{"formula": "amorphous In-Ga-O with In:Ga = 1:5", "case": "Ga atom (neighbours O at 1.88, 1.90, 1.98 and 2.01 Å; H at 1.67 Å; nearest metal Ga at 2.95 Å; 1.67 Å from the defect) at an O vacancy holding one H (charge -1; as H on metal; the missing O was bonded to 1 In and 3 Ga; nearest metals Ga at 1.5 Å, Ga at 2.1 Å, Ga at 2.1 Å, In at 2.3 Å and In at 3.5 Å)", "xc": "r2SCAN ΔSCF", "remark": "not checked against measurements; a learned potential made the glass; metals trap two of the electrons, and in HSE06 such forms are almost never as stable as charge +1; without the cell's charged background, about 0.2 eV higher per unit of positive charge", "Ga 2p BE shift vs. mean Ga BE of the defect-free film [eV]": -0.38}
{"formula": "amorphous Ga-Zn-O with Ga:Zn = 1:5", "case": "Ga atom (neighbours O at 1.83, 1.83, 1.99 and 2.21 Å; H at 1.60 Å; nearest metal Zn at 2.91 Å; 1.6 Å from the defect) at an O vacancy holding one H (charge -1; as H on metal; the missing O was bonded to 2 Ga and 1 Zn; nearest metals Ga at 1.7 Å, Zn at 1.8 Å, Ga at 2.5 Å, Zn at 3.1 Å and Zn at 3.3 Å)", "xc": "r2SCAN ΔSCF", "remark": "not checked against measurements; a learned potential made the glass; metals trap two of the electrons, and in HSE06 such forms are almost never as stable as charge +1; without the cell's charged background, about 0.2 eV higher per unit of positive charge", "Ga 2p BE shift vs. mean Ga BE of the defect-free film [eV]": -0.20}
{"formula": "a-In–Ga–Zn–O with cation ratio In:Ga:Zn = 1:2:1", "case": "Ga atom (neighbours O at 1.75, 1.83, 1.84 and 2.17 Å; nearest metal Ga at 2.77 Å; 2.64 Å from the defect) at an O vacancy (charge +2; the missing O was bonded to 3 Ga; nearest metals Ga at 2.5 Å, Ga at 2.6 Å, Ga at 2.8 Å, Zn at 3.5 Å and Ga at 3.6 Å)", "xc": "r2SCAN ΔSCF", "remark": "not checked against measurements; a learned potential made the glass; includes a lasting rearrangement of the glass; without the cell's charged background, about 0.2 eV higher per unit of positive charge", "Ga 2p BE shift vs. mean Ga BE of the defect-free film [eV]": 0.44}
{"formula": "amorphous In-Ga-Zn oxide (In:Ga:Zn = 1:1:2)", "case": "Ga atom (neighbours O at 1.81, 1.88 and 1.88 Å; H at 1.56 Å; nearest metal Zn at 2.71 Å; 1.56 Å from the defect) at interstitial H (charge -1; as H on metal; nearest metals Ga at 1.6 Å, Zn at 1.9 Å, Zn at 2.3 Å, In at 3.0 Å and Zn at 3.2 Å)", "xc": "HSE06 ΔSCF on r2SCAN geometries", "remark": "not checked against measurements; a learned potential made the glass; usually not the lowest form at this charge; includes a lasting rearrangement of the glass; without the cell's charged background, about 0.2 eV higher per unit of positive charge", "Ga 2p BE shift vs. mean Ga BE of the defect-free film [eV]": 0.20}
{"formula": "a-SiO2/β-Ga2O3(-201)", "case": "Ga atom (bonded to 6 O at 1.94 to 2.10 Å; 7.0 Å into the β-Ga2O3 from the interface) in a stack", "xc": "PBEsol ΔSCF on HSE06 geometries", "remark": "atoms' shifts narrowly missed their lab check; one small model of the interface", "EB(Ga 2p) − mean EB(Ga 2p, β-Ga2O3 interior) [eV]": -0.09, "initial-state part of the Ga 2p shift (relative to the mean line inside the β-Ga2O3) [eV]": -0.14, "final-state (screening) part of the Ga 2p shift (relative to the mean line inside the β-Ga2O3) [eV]": 0.05}
{"formula": "a-In–Ga–Zn–O with cation ratio In:Ga:Zn = 4:2:3", "case": "Ga atom (with a share of the trapped electrons; neighbours O at 1.84, 1.90 and 2.01 Å; nearest metal Zn at 2.54 Å; 1.53 Å from the defect) at an O vacancy (charge 0; the missing O was bonded to 1 In, 1 Ga and 1 Zn; nearest metals Ga at 1.5 Å, Zn at 1.6 Å, In at 2.1 Å, In at 3.2 Å and In at 3.4 Å)", "xc": "HSE06 ΔSCF on r2SCAN geometries", "remark": "not checked against measurements; a learned potential made the glass", "Ga 2p BE shift vs. mean Ga BE of the defect-free film [eV]": -0.22}
{"formula": "amorphous In-Ga-O with In:Ga = 3:1", "case": "Ga atom (neighbours O at 1.80, 1.86 and 1.87 Å; H at 1.62 Å; nearest metal In at 3.01 Å; 1.62 Å from the defect) at an O vacancy holding one H (charge +1; as H on metal; the missing O was bonded to 1 In and 2 Ga; nearest metals Ga at 1.7 Å, In at 2.2 Å, Ga at 2.4 Å, Ga at 2.7 Å and Ga at 3.5 Å)", "xc": "LAK ΔSCF on r2SCAN geometries", "remark": "not checked against measurements; a learned potential made the glass; without the cell's charged background, about 0.2 eV higher per unit of positive charge", "Ga 2p BE shift vs. mean Ga BE of the defect-free film [eV]": 0.05}
{"formula": "amorphous InGaZnO4", "case": "Ga atom (with a share of the trapped electrons; neighbours O at 1.88, 1.89 and 1.90 Å; nearest metal Ga at 2.60 Å; 1.56 Å from the defect) at an O vacancy (charge 0; the missing O was bonded to 2 Ga and 1 Zn; nearest metals Ga at 1.6 Å, Ga at 1.6 Å, Zn at 2.0 Å, Zn at 3.8 Å and In at 3.8 Å)", "xc": "LAK ΔSCF on r2SCAN geometries", "remark": "not checked against measurements; a learned potential made the glass", "Ga 2p BE shift vs. mean Ga BE of the defect-free film [eV]": 0.07}